Simulation summary

Compound, Symmetry, Theory, B0 [GPa]
Mn4Co5Ga, P4/mmm, DFT (r2SCAN), 191
Mg6SbPN2, Fm-3m, DFT (r2SCAN), 92
NiTh2S4, P21, DFT (r2SCAN), 81
Li4CaLaSbTe2Se, P3m1, r2SCAN+rVV10, 37
ScCoGe, Pnma, DFT (r2SCAN), 116
Mn2FeGaAl2, P4/mmm, DFT (r2SCAN), 112
CsRbSn2I6, Pmn21, r2SCAN+rVV10, 15
LiMnPt2, I4/mmm, DFT (r2SCAN), 146